Hf2NiRhCu2Al2 (P-4m2)
functional: DFT-r2SCAN
energy of formation: -0.6 eV/atom

weberite Cd2Sb2O7
functional: DFT-r2SCAN
energy of formation: -1.5 eV/atom

PdTi3S6 (P-31c, #163)
functional: DFT-r2SCAN
energy of formation: -1.4 eV/atom

K3Ac3SnS8 (R-3m)
functional: r2SCAN+rVV10
energy of formation: -1.8 eV/atom

Pt9InSb2 (P4/mmm, #123)
functional: DFT-r2SCAN
energy of formation: -0.3 eV/atom

Ca3CuAl3Ge2 (P-62m)
functional: DFT-r2SCAN
energy of formation: -0.5 eV/atom

Sc4In (I4/m)
functional: DFT-r2SCAN
energy of formation: -0.2 eV/atom

MnPaF6 (R-3, #148)
functional: r2SCAN+U
energy of formation: -3.7 eV/atom

La3Co2Sn3 (C2/m, #12)
functional: DFT-r2SCAN
energy of formation: -0.5 eV/atom

Ni5Si3 (Cmmm, #65)
functional: DFT-r2SCAN
energy of formation: -0.5 eV/atom

As2Se (P-3m1)
functional: r2SCAN+rVV10
energy of formation: 0.0 eV/atom

Co2(PO4)(OH) (Pnnm)
functional: r2SCAN+U
energy of formation: -1.8 eV/atom

ordered PtIn0.5Al0.5 (Pmmm, #47)
functional: DFT-r2SCAN
energy of formation: -0.8 eV/atom

CdReO4Cl (C2/m, #12)
functional: DFT-r2SCAN
energy of formation: -1.6 eV/atom

Ba3Y2UO9 (P-3m1, #164)
functional: DFT-r2SCAN
energy of formation: -3.5 eV/atom

SrGdFe4C4 (P4/mmm, #123)
functional: DFT-r2SCAN
energy of formation: 0.0 eV/atom

C16H16N2O4S (P21)
functional: r2SCAN+rVV10
energy of formation: -0.1 eV/atom

Sc2NiPt3Ga2 (P3m1, #156)
functional: DFT-r2SCAN
energy of formation: -1.0 eV/atom

CaSnSe2 (P4/mmm, #123)
functional: r2SCAN+rVV10
energy of formation: -1.4 eV/atom

Ir2NbAl (P4/mmm, #123)
functional: DFT-r2SCAN
energy of formation: -0.9 eV/atom

Ti4VS8 (R-3m, #166)
functional: DFT-r2SCAN
energy of formation: -1.5 eV/atom

TiPd4Au2 (C2/m, #12)
functional: DFT-r2SCAN
energy of formation: -0.4 eV/atom

Ca2Ni3 (Immm, #71)
functional: DFT-r2SCAN
energy of formation: -0.1 eV/atom

Eu3Mn2CmO8 (Amm2, #38)
functional: r2SCAN+U
energy of formation: -2.9 eV/atom